According to r2SCAN shifted to the HSE06 gap, K2Mo2O7 in P-1 has a n(0) of 1.92, a high-frequency relative permittivity of 3.69, a refractive index n (λ = 589 nm) of 1.97, a birefringence Δn at long wavelengths of 0.114, an optical birefringence at 589 nm of 0.130 and an Abbe value of 27.
At the r2SCAN meta-GGA level, Sc2ZrAg in Imm2 shows a density of states at the Fermi energy of 0.71 per eV per atom.
At the r2SCAN meta-GGA level, Li2Zn(CO3)2 in R-3 shows a Bader partial charge averaged over Li sites of 0.91 e, a Bader partial charge averaged over Zn sites of 1.45 e, a Bader partial charge averaged over C sites of 2.37 e and a Bader partial charge averaged over O sites of -1.33 e.
According to HSE06 hybrid DFT, RbPaPuO6 in Imma has a calculated direct band gap of 2.31 eV.
According to r2SCAN meta-GGA, YPt2Cu3 in P6/mmm has a color coordinate L* of 81, an a* of -1, a b* (CIELAB color) of 7 and a CIE 1976 a,b chroma of 7.
According to r2SCAN meta-GGA, ScCoIrB2 in I-4m2 has a B 2p electron count per atom (filled states) of 2.6 and an occupied B 2p band center relative to the Fermi level of -4.06 eV.
According to r2SCAN meta-GGA, Sr3Pt7Ag2 in R-3m has a (ρλ)_max (worst transport axis) of 26.7 ×10⁻¹⁶ Ω m².
At the r2SCAN meta-GGA level, SrCoIrAs2 in I-4m2 (remark: metallic, and in good metals electrons carry most of the heat) shows a Pugh's ratio B/G of 2.41, a longitudinal wave speed c_L of 3.80 km/s, a transverse acoustic velocity of 1.96 km/s, a Debye velocity of 2.20 km/s, a Debye characteristic temperature of 243 K and a κ_min of 0.59 W m⁻¹ K⁻¹.
At the r2SCAN meta-GGA level, NaYSiO4 in Pnma shows a Pugh's ratio B/G of 1.94, a longitudinal wave speed c_L of 6.89 km/s, a transverse acoustic velocity of 3.81 km/s, a Debye velocity of 4.25 km/s, a Debye characteristic temperature of 536 K and a κ_min of 1.5 W m⁻¹ K⁻¹.
According to r2SCAN+rVV10, C10H10Cl2N2Si in P-1 has a C 2p electron count per atom (filled states) of 2.8, a centroid of the occupied C 2p PDOS (E_VBM = 0) of -5.00 eV, a Cl 3p electron count per atom (filled states) of 5.5 and a centroid of the occupied Cl 3p PDOS (E_VBM = 0) of -1.12 eV.
According to r2SCAN+rVV10, C19H20O4 in P1 has a hole mass 7° off the a-axis of 5.8 m₀, a hole effective mass at 11° from the c* axis of 13 m₀ and an effective mass of holes at 5° to the ac-plane normal of 39 m₀.
At the HSE06 hybrid DFT level, C16H19NO2S in P-1 shows a calculated electronic band gap of 4.3 eV.
At the r2SCAN+rVV10 level, KTcCl3 in C2/c shows a closest Tc–Tc contact distance of 2.04 Å, a Tc–Cl nearest-neighbor distance of 2.40 Å and a K–Cl nearest-neighbor distance of 3.06 Å.
At the r2SCAN meta-GGA level, TiV3Ga2C2 in P3m1 shows a Bader partial charge averaged over Ti sites of 1.46 e, a Bader partial charge averaged over V sites of 1.23 e, a Bader partial charge averaged over Ga sites of -0.72 e and a Bader partial charge averaged over C sites of -1.85 e.
According to r2SCAN meta-GGA, K5SbO5 in C2 has a zz component of the Sb electric-field-gradient tensor in its principal axis system of 5.77 ×10²¹ V/m², an antimony electric field gradient (EFG) asymmetry parameter of 0.69, a Sb NQCC (absolute value) of 75.7 MHz and a highest Sb NQR frequency of 21.1 MHz.
At the r2SCAN meta-GGA level, Sr3Re2O9 in R-3m shows an interband contribution to ε_2 at 0.5 eV of 12, an interband contribution to ε_2 at 0.75 eV of 7.5, an interband contribution to ε_2 at 1 eV of 7.9, an interband contribution to ε_2 at 1.25 eV of 9.7, an interband contribution to ε_2 at 1.5 eV of 1.1 and an interband contribution to ε_2 at 2 eV of 0.00.
At the r2SCAN meta-GGA level, CaNi2RuGa4 in R-3m shows an unscreened intraband plasma energy of 3.93 eV, a minimum unscreened plasma energy over polarizations of 1.87 eV, a lowest-energy plasmon of 14.34 eV, a −ε′/ε″ (633 nm) of 0.31, a solar absorptance of an opaque sample of 46 % and a VLT (10 nm film) of 30 %.
According to r2SCAN meta-GGA, Ta3Mo13 in Amm2 has a (ρλ)_max (worst transport axis) of 9.90 ×10⁻¹⁶ Ω m².
At the r2SCAN+rVV10 shifted to the HSE06 gap level, 2H-VS2 in P63/mmc shows an index of refraction at 589 nm for light polarized perpendicular to the c-axis of 4.09 and a n (E ∥ c, λ = 589 nm) of 3.88.
At the r2SCAN+rVV10 level, Cs3OsCl7 in P4/mbm shows an Os–Cl nearest-neighbor distance of 2.33 Å and a Cs–Cl nearest-neighbor distance of 3.42 Å.
At the r2SCAN meta-GGA level, NbW3Mo8 in Cmmm shows an ε_1 at 633 nm of -0.28 and a dielectric loss factor ε″ at 633 nm wavelength of 31.
According to r2SCAN with spin–orbit coupling, AgIn2PSe2 in I-4m2 has a valence-band spin splitting of 0.00 meV, a conduction band spin-splitting energy of 0.00 meV and a spin-splitting coefficient α for conduction electrons of 0.14 eV Å.
According to r2SCAN meta-GGA, garnet Li3Nd3W2O12 has an elastic stiffness C11 of 240 GPa, an elastic stiffness C12 of 82.7 GPa and an elastic stiffness C44 of 71.3 GPa.
According to r2SCAN meta-GGA, SrPd3AgAu in P-6m2 has a zz component of the Sr electric-field-gradient tensor in its principal axis system of 4.24 ×10²¹ V/m², a strontium electric field gradient (EFG) asymmetry parameter of 0.00, a Sr NQCC (absolute value) of 31.3 MHz, a highest Sr NQR frequency of 5.21 MHz, a zz component of the Pd electric-field-gradient tensor in its principal axis system of 6.41 ×10²¹ V/m² and a palladium electric field gradient (EFG) asymmetry parameter of 0.69.